Crystal; Case; Method; Remark; ΔE_rxn per molecule (vs uncoated surface + gas, negative if favourable) [eV]; Work function of the surface without the monolayer [eV]
bare Cu(111); ordered monolayer of the phosphonic acid C6H7O3P (R-PO(OH)2 → RPO3* + H2, R = phenyl), 3.64 molecules per nm², 1 per cell; r2SCAN+rVV10 on rev-vdW-DF2 geometries; not checked against measurements; -0.88; 4.95